First-principles data

Compound; Method; Remark; Static relative permittivity ε_r
a-Ti0.61Ta0.33Nb0.06O2.195; r2SCAN meta-GGA; a learned potential made the glass; 26.1
a-Hf0.55Al0.25Si0.2O1.875; r2SCAN meta-GGA; a learned potential made the glass; 13.2
a-Ga0.81Zn0.19O1.41; r2SCAN meta-GGA; a learned potential made the glass; 11.0
amorphous B67Ca33 oxide; r2SCAN meta-GGA; a learned potential made the glass; 7.58
amorphous Sb49Ge8S26Se17; r2SCAN meta-GGA; a learned potential made the glass; 23.4
amorphous Sn72Si28 oxide; r2SCAN meta-GGA; a learned potential made the glass; 10.3
a-Ti0.63Hf0.26Al0.11O1.945; r2SCAN meta-GGA; a learned potential made the glass; 22.6
a-Si (density 2.075 g/cm³); r2SCAN meta-GGA; a learned potential made the glass; 14.6
amorphous aluminum silicon oxynitride (Si/(Al+Si) = 0.38, N/(N+O) = 0.43); r2SCAN meta-GGA; a learned potential made the glass; 8.09
a-Si-H (42 at.% H, balance Si, density 2.090 g/cm³); r2SCAN meta-GGA; a learned potential made the glass; 11.8
a-Zn0.41In0.36Ga0.16Si0.07O1.33; r2SCAN meta-GGA; a learned potential made the glass; 13.3
amorphous Sn53Zn30In17 oxide; r2SCAN meta-GGA; a learned potential made the glass; 15.8